First-principles data

Task: estimate the r2SCAN+rVV10 result for orthorhombic Pca2_1 HfO₂:Zr with Zr on 25% of cation sites and the dopants put into adjacent cation planes in turn, the planes normal to the polar phase's c axis (Hf₂₄Zr₈O₆₄ cell at its equilibrium lattice parameters).
Answer: V per cation 33.30 Å^3 and average anion off-centering along the polar direction, relative to the fluorite sites 0.286 Å

Q: What does scalar-relativistic r2SCAN give for a free pair of neutral selenium and palladium atoms (stationary Pd atom bombarded by Se at the stated lab energy, classical treatment, repulsive wall only, lowest state found) (remark: not checked against measurements)?
A: The −(1/N)(dE/dx)_n at E = 174 eV is 378 eV Å², the −(1/N)(dE/dx)_n at E = 523 eV is 745 eV Å², the −(1/N)(dE/dx)_n at E = 1742 eV is 1370 eV Å² and the −(1/N)(dE/dx)_n at E = 5226 eV is 2160 eV Å².

Task: estimate the RPBE on r2SCAN+rVV10 geometries result for a Pca2_1 HfO₂(001) ferroelectric capacitor with RuAl(110) top and bottom electrodes in short circuit (8 cation layers thick, CsCl-type RuAl strained to match the film, abrupt interfaces, single domain, polarization referenced to cubic fluorite) (remark: the same calculation in r2SCAN+rVV10 missed its lab check; includes any change in the interface's bonding).
Answer: ferroelectric modulation of the electron barrier height (polarisation away from minus towards the electrode) -0.43 eV

Q: What does r2SCAN+rVV10 give for the reaction Mg(C5H5)2(g) → MgC5H5* + C5H5* (dissociative adsorption; MgC5H5 goes to the As atom and C5H5 to the Ga atom) at two bonded surface atoms (bare Ga and bare As) on clean GaAs (110) facet (slab model with a 1.35 nm² lateral cell) (remark: this method missed its lab check on barriers; the saddle covers only part of the step)?
A: The activation barrier from the adsorbed state is 0.62 eV, the apparent activation energy (TS relative to the separated reactants) is -0.19 eV, the reverse reaction barrier is 0.50 eV and the overall energy barrier (largest rise from any state to a later one) is 0.62 eV.

Q: What does optB88-vdW//r2SCAN+rVV10 give for the reaction MoF6 → MoF5* + F* on bare cubic TaN(100), distorted (1.54 nm² of surface per supercell) (remark: not checked against measurements; its electronic state is in doubt; the ideal slab's distortion is peculiar to this cell)?
A: The final-state energy with products adsorbed, relative to reactants at infinite separation is -7.47 eV.

Task: estimate the PBE0-D3(BJ)//ωB97X-D3(BJ) result for the gas-phase dissociative electron attachment e⁻ + AlMe2(iPr) → AlMe2⁻ + iPr (remark: not checked against measurements).
Answer: thermochemical threshold at 0 K 2.09 eV

Task: estimate the scalar-relativistic MP2 result for an isolated pair of neutral H and C atoms (lowest electronic state found, head-on collision, by centre-of-mass energy) (remark: not checked against measurements).
Answer: closest-approach distance at 1000 eV 0.0628 Å

Q: What does transition-state theory with Eckart tunneling on PW6B95-D3(BJ)//ωB97X-D3(BJ) give for the gas-phase reaction Hf(CH3O)3Cp + Si(NH2)4 → Hf(NHSi(NH2)3)(CH3O)2Cp + CH3OH (second reactant: a molecular model of an amino group; surface modeled: silicon nitride) (remark: not checked against measurements; another of the model's groups binds in the highest saddle, which may lie too low; overstated, as the saddle lies below the reactants)?
A: The log10 k_HPL at 100 °C (k in cm³/molecule/s) is -17.5, the log10 k_HPL at 200 °C (k in cm³/molecule/s) is -17.4, the log10 k_HPL at 300 °C (k in cm³/molecule/s) is -17.2 and the log10 k_HPL at 400 °C (k in cm³/molecule/s) is -17.1.